Computed values

compound  space group  theory  remark  result
Al9Mo2Nb  Fmmm  PET-OMAD-S (machine-learned potential)  -  lowest optical phonon at the zone centre (negative if imaginary) -136.3 cm⁻¹
Nb3MoC2N2  P3m1  HSE12+SOC  -  density of states within about 0.2 eV of the Fermi level 0.170 states/eV per atom
Zr4Pd4Li3Ag  Imm2  DFT-PBEsol  doubtful: the cell and its end members may not have kept one structure  energy of mixing from ZrPdAg and ZrPdLi in the I4mm structure -9.841 meV/atom
Al3Hg3S3I2Br  P31m  optB88-vdW  -  hole mass (harmonic mean over directions) 0.706 m_e; shear modulus (Hill average) 11.00 GPa; Young's modulus (Hill average) 28.12 GPa; highest zone-centre vibration of the computed cell 467.5 cm⁻¹; energy of mixing from HgAlSBr and HgAlSI in the P3m1 structure -4.530 meV/atom; Poisson's ratio (Hill average) 0.278